First-principles data

According to DFT (PBEsol), cleavage fracture along a (0001) sheet of F_i defects in cobalt in P63/mmc, no. 194 (F coverage 4.78 atoms nm⁻² or 1 per 4 primitive 1×1 cells, no net cell charge, cleavage through a 1.98 Å interlayer gap, F on the relaxed free surface after separation) has an electron work function (of the face with F) of 5.45 eV.